Simulation summary

Task: estimate the PET-OMat-S (machine-learned potential) result for MoAl$_{2}$Cu in Pmmm.
Answer: min. optical phonon freq. at Γ (imag. as negative) 99.94 cm^-1

Task: estimate the PET-OMAD-S (machine-learned potential) result for Ag$_{2}$GaAlO$_{4}$ in Pmma (remark: without LO-TO splitting).
Answer: maximum zone-center phonon frequency (no LO-TO splitting) 710 cm^-1

Q: What does PET-OMAD-S (machine-learned potential) give for YCuIn$_{5}$ in P4/mmm?
A: The incompressibility is 63 GPa.

Q: What does DFT (PBEsol) give for CaAg in Cmcm (on the lattice of YAg)?
A: The min. optical phonon freq. at Γ (imag. as negative) is 84.96 cm^-1.

Q: What does DFT (PBEsol) give for B$_{2}$Sc$_{3}$N$_{5}$ in R3m (remark: without LO-TO splitting)?
A: The maximum zone-center phonon frequency (no LO-TO splitting) is 1109 cm^-1.

Task: estimate the WC result for Na$_{2}$InAlSe$_{4}$ in I$\bar{4}$ (remark: doubtful: it relaxed to a cell whose proportions differ from the given one's by over 8%; without LO-TO splitting).
Answer: maximum zone-center phonon frequency (no LO-TO splitting) 372 cm^-1

Task: estimate the DFT (PBEsol) result for Pb$_{2}$AlNbO$_{6}$ in Fm$\bar{3}$m.
Answer: maximum zone-centre phonon frequency ω$_{max}$ of the modelled cell 807.6 cm^-1, ν$_{H}$ 0.280, longitudinal sound velocity v$_{l}$ (polycrystalline) 5.980 km s⁻¹, transverse acoustic velocity v$_{T}$ in polycrystalline form 3.305 km s⁻¹ and θ$_{D}$^el 479.2 K

Task: estimate the MACE-MPA-0 (machine-learned potential) result for Y$_{2}$OH$_{4}$ in R$\bar{3}$m.
Answer: elastic stiffness coefficient c$_{44}$ 54.15 GPa, ν$_{H}$ 0.248, longitudinal sound velocity v$_{l}$ (polycrystalline) 6.445 km s⁻¹, transverse acoustic velocity v$_{T}$ in polycrystalline form 3.731 km s⁻¹ and θ$_{D}$^el 573.4 K